First-principles data

Ba2In5Al3 (P-4m2, tetragonal) by r²SCAN -> bulk modulus 46 GPa
ScNi4Zn (F-43m, cubic) by r²SCAN -> bulk modulus 168 GPa
Zr2Ni3Sn2 (R3m) by r²SCAN -> bulk modulus 141 GPa
Ca3Au2Zn4 (C2/m, monoclinic) by r²SCAN -> bulk modulus 53 GPa
Ni5PtZn2 (Cmmm, orthorhombic) by r²SCAN -> bulk modulus 197 GPa
CuMgO2 (Cmme, orthorhombic) by r²SCAN -> bulk modulus 161 GPa
Y2RhZn3 (Cm, monoclinic) by r²SCAN -> bulk modulus 88 GPa
Ba2Mn2Sb2O (P63/mmc, hexagonal) by r2SCAN+rVV10 -> bulk modulus 49 GPa
Hf2CN (P4/mmm, tetragonal) by r²SCAN -> bulk modulus 266 GPa
Sr3Au8In3 (C2/m, monoclinic) by r²SCAN -> bulk modulus 69 GPa
Cu2PSe3 (Imm2, orthorhombic) by r²SCAN -> bulk modulus 65 GPa
V6PdSi (Pm-3) by r²SCAN -> bulk modulus 206 GPa